DFT results

Al6As5Sb (space group P-4m2), P dopant on an As site (site 3 of 3), 1/20 substitution / HSE06 (remark: doubtful: it includes the strain energy of another functional's geometry) / substitution energy E_sub -0.13 eV
Sr3Mg2 (space group P4/mbm) / r2SCAN+SOC / mean density of states in a window of roughly ±0.4 eV centred on EF 0.963 states/eV per atom
(100)-oriented PtAu surface (space group Cmmm), 8.3 Å slab / HSE06 / calculated bandgap 0.00 eV [experiment: bulk Au0.5Pt0.5 (alloy): band gap 0 eV (metallic, no gap)]
Cs2RbAlCl6 (space group Fm-3m), neutral Cl interstitial, 30-atom cell / HSE06 / calculated largest energy gap near the Fermi level 3.764 eV / calculated HOMO-LUMO energy gap ΔEHL 2.015 eV / net μ_spin per cell 1 μB / largest single-site spin moment (m_max) 0.575 μB
(001)-oriented Na4UO5 surface (space group I4/m), 6.9 Å slab / HSE06 / surface formation energy 0.52 J/m^2
ZrPt2S6 (space group C2/m), atomically thin sheet, 2-layer / rVV10 (remark: doubtful: the cells may differ in a second way, such as a distortion that only some of them made, so their differences needn't come from the stated change) / EA 5.16 eV
In4Ga3As7 (space group P1), neutral In vacancy (site 4 of 4), 28-atom cell, chemical potentials of the pure elements / r2SCAN / E_f 3.65 eV
La4Ir8Si3Ge5 (space group C2) / r2SCAN / crystal density 11.53 g cm⁻³ / average nearest-neighbor distance ⟨dNN⟩ 2.601 angstrom / a-axis length 21.06 angstrom / lattice parameter b 6.013 angstrom / lattice constant c 6.031 angstrom / conventional unit-cell parameter β 106.6 degrees
B2 NiAl (space group Pm-3m) / HSE03 / mean density of states in a window of roughly ±0.4 eV centred on EF 0.303 states/eV per atom
La3NPBi (space group P21/m) / PET-OMat-S (machine-learned potential) / V/N 31.4 Å³/atom
Sb2SSeTe (space group C2/m) / r2SCAN+D3(BJ) / formation energy -0.25 eV/atom
Pt4GaSn (space group P4/mmm) / MACE-MPA-0 (machine-learned potential) / bulk modulus B0 150 GPa
Na2FeBr4 (space group Cmmm), Se substituting for Br (4-fold site), 1 in 16 / HSE06 (remark: doubtful) / calculated largest energy gap near the Fermi level 1.941 eV
LaCo4B (space group P6/mmm) / PBEsol / mean density of states in a window of roughly ±0.4 eV centred on EF 1.147 states/eV per atom / spin polarization P close to the Fermi level -53.85 % / largest single-site spin moment (m_max) 1.599 μB
(010)-oriented Cs2BeO2 surface (space group C2/m), 11.7 Å slab / LAK / calculated minimum vertical band gap 2.241 eV
Au2Al, (110)-cut slab, thickness ≈ 8 Å, Mg substituted for the outermost Al / r2SCAN (remark: doubtful) / vacuum work function 4.30 eV
PtInF6 (space group C2/m), sheet, 1 layer / r2SCAN+rVV10 / formation energy -1.88 eV/atom
RbSbF3Br (space group P-1), P substituting for Sb, 1 in 6 / BLYP / calculated largest energy gap near the Fermi level 3.713 eV / calculated HOMO-LUMO energy gap ΔEHL 3.713 eV
Sn2Se3Te (space group Pm), Al dopant on a Sn site (next to 5 Se and 1 Te), 1/8 substitution / MACE-MPA-0+D3(BJ) (machine-learned potential) / substitution energy E_sub -0.68 eV
Ni9Al2Ge (space group P4/mmm), neutral Ni vacancy (site 1 of 4), 48-atom supercell / r2SCAN / mean density of states in a window of roughly ±0.4 eV centred on EF 0.621 states/eV per atom / spin polarization P close to the Fermi level -42.22 % / net μ_spin per cell 8.252 μB / largest single-site spin moment (m_max) 0.371 μB
HfTi3N (space group Pmn21), neutral N vacancy, 30-atom cell, chemical potentials of the pure elements / HSE06 (remark: doubtful: it includes the strain energy of another functional's geometry) / E_f 4.43 eV
SnMoSe4, Te dopant on a Se site (next to 2 Mo and 1 Sn) in a sheet, 1/24 substitution / LDA (remark: doubtful: it includes the strain energy of another functional's geometry) / substitution energy E_sub 0.52 eV
monoclinic zinc tungstate, Si dopant on a W site, 1/4 substitution / HSE06 / calculated HOMO-LUMO energy gap ΔEHL 2.361 eV / net μ_spin per cell 2 μB / largest single-site spin moment (m_max) 0.720 μB
(110)-oriented RhPt2Al3 surface (space group P4/mmm), 8.2 Å slab / PBEsol / mean density of states in a window of roughly ±0.2 eV centred on EF 0.366 states/eV per atom